Calculated properties

We ran HSE06 on r2SCAN geometries on an O atom (bonded to 3 In at 2.03 to 2.09 Å) in amorphous InGaZnO4 of low density (5.24 g/cm³) (defect-free, quenched sample 6) (remark: such values missed their lab check; a learned potential made the glass) and found that its nuclear quadrupole coupling constant C_Q of ¹⁷O is 6.03 MHz.